Computed values

At the DFT (r2SCAN) level, the neutral Ba vacancy (V_Ba) in BaLaTe2 (barium lanthanum telluride) (space group P6_3/mmc, hexagonal) (32-atom cell, μi = μi(pure element)) shows an energy of formation of 1.93 eV.
According to DFT (PBEsol), MgBeZn2Te4 (magnesium beryllium zinc telluride) (space group Pm, monoclinic) has a bulk modulus of 48 GPa.
At the DFT (r2SCAN) level, the (001) surface plane of Zr-Au-Zn compound Zr3Au2Zn4 (space group C2/m, monoclinic) (thickness t = 14.0 Å) shows a mean distance to the closest neighbouring atom of 2.687 Å, a film thickness measured between the outermost atomic centers of 12.35 Å and a separation of the closest pair of atoms of 2.539 Å.
According to rMS-RPBEl, a Sr substitutional on Nb (Sr_Nb) (site 1 of 3) in Nb5Si3 (niobium silicide) (space group Fmmm, orthorhombic) (1 out of 20) has an electronic DOS in a window of about ±0.4 eV centered on the Fermi energy of 0.421 states/eV per atom.
At the MACE-MPA-0 (machine-learned potential) level, a neutral Ir vacancy in Ca5Ir2Bi (space group Fmmm) (32-atom cell, from the pure elements) shows an energy of formation of 0.87 eV.
According to DFT (r2SCAN), ZnPb3Si2 (zinc lead silicide) (space group Pn-3m, cubic) has a formation enthalpy of 0.45 eV per atom.
According to hybrid DFT (HSE06), Ti5Ta3N4 (space group P4mm) has an electronic DOS in a window of about ±0.4 eV centered on the Fermi energy of 0.425 states/eV per atom.
According to rVV10, an ultrathin sheet of Bi2SSeI2 (space group Pm, monoclinic) (layer number N = 1) has a harmonic mean of the directional hole effective masses of 0.966 m_e.
At the hybrid DFT (HSE06) level, the Ru-Cu-Al compound Ru2CuAl3 (space group P4/nmm, tetragonal) shows an electronic DOS in a window of about ±0.4 eV centered on the Fermi energy of 0.229 states/eV per atom.
According to r²SCAN+D3(BJ), MgBeC (space group F-43m) has a CBM effective mass of 0.29 m_e.
According to r²SCAN+rVV10, Fe2NiZnN (space group P4/mmm) has an electronic DOS in a window of about ±0.4 eV centered on the Fermi energy of 0.513 states/eV per atom, a spin polarization ratio near the Fermi energy of -56.97 % and a highest spin magnetic moment among all atomic sites of 2.456 μB.
According to DFT (PBEsol), a Zr substitutional on Ta (Zr_Ta) (site 2 of 3) in Ti-Ta-Mo compound TiTa3Mo4 (space group P4/mmm, tetragonal) (1 out of 12) has an electronic DOS in a window of about ±0.4 eV centered on the Fermi energy of 1.028 states/eV per atom.